Computed values

Crystal	Space group	Case	Functional	VBM depth below vacuum [eV]
(010) CsOsNO3 surface	No. 62	thickness t = 10.9 Å	r2SCAN	7.11